{"compound": "HgAg₂GeTe₂S₂", "space_group": "No. 1", "system": "neutral silver vacancy defect, under silver-rich conditions", "method": "DFT-r2SCAN", "formation energy [eV]": 0.5}
{"compound": "Sr4CaO5", "space_group": "R-3m", "system": "neutral O vacancy, O-rich", "method": "DFT-r2SCAN", "formation energy [eV]": 6.9}
{"compound": "Li₂TeCl₆", "space_group": "No. 150", "system": "neutral tellurium vacancy defect, under tellurium-rich conditions", "method": "r2SCAN+rVV10", "formation energy [eV]": 5.5}
{"compound": "pyrochlore Ru₂Cd₂O₇", "system": "neutral oxygen vacancy defect, under oxygen-rich conditions", "method": "DFT-r2SCAN", "formation energy [eV]": 2.1}
{"compound": "HgAg₂Se₂", "space_group": "No. 14", "system": "neutral silver vacancy defect, under silver-rich conditions", "method": "DFT-r2SCAN", "formation energy [eV]": 0.9}
{"compound": "chalcostibite copper antimony disulfide", "space_group": "No. 62", "system": "neutral sulfur vacancy defect, under sulfur-rich conditions", "method": "DFT-r2SCAN", "formation energy [eV]": 1.9}
{"compound": "In₂Rh₃Hf₂", "space_group": "No. 224", "system": "neutral hafnium vacancy defect, under hafnium-rich conditions", "method": "DFT-r2SCAN", "formation energy [eV]": 2.8}
{"compound": "ZnHg₂Se₃", "space_group": "No. 9", "system": "neutral selenium vacancy defect, under selenium-rich conditions", "method": "r2SCAN+rVV10", "formation energy [eV]": 1.6}
{"compound": "cerium(IV) silicate", "space_group": "No. 141", "system": "neutral silicon vacancy defect, under silicon-rich conditions", "method": "HSEsol", "formation energy [eV]": 12.4}
{"compound": "Pb2MnTeO6", "space_group": "C2/m", "system": "neutral O vacancy, O-rich", "method": "r2SCAN+U", "formation energy [eV]": 2.8}
{"compound": "Rb2HgSe2", "space_group": "Pbam", "system": "neutral Se vacancy, Se-rich", "method": "r2SCAN+rVV10", "formation energy [eV]": 1.9}
{"compound": "MoSc₆O₁₂", "space_group": "No. 148", "system": "neutral oxygen vacancy defect, under oxygen-rich conditions", "method": "DFT-r2SCAN", "formation energy [eV]": 4.2}
{"compound": "ZrHf₂C₃", "space_group": "No. 164", "system": "neutral carbon vacancy defect, under carbon-rich conditions", "method": "DFT-r2SCAN", "formation energy [eV]": 1.2}